r²SCAN gives BeLuF<sub>5</sub> in I2<sub>1</sub>2<sub>1</sub>2<sub>1</sub> a volumetric mass density of 5.10 g/cc and an E<sub>coh</sub> per atom of 5.76 eV atom⁻¹.